1. lithium indium oxide (LiInO2) in P4/mmm, No. 123, pressure: 20 GPa: rev-vdW-DF2 lattice constant a 3.646 Å, c lattice constant 2.797 Å, theoretical density 6.866 g/cc, mean nearest-neighbour (NN) spacing 1.942 Å, smallest first-neighbour distance of lithium 1.823 Å, maximum first-shell Li–neighbour separation r_max 1.823 Å
2. CsYCdSe3 in Cmcm, +3.6% shear strain between [010] and [001]: DFT (PBEsol) CBM effective mass 0.24 m_0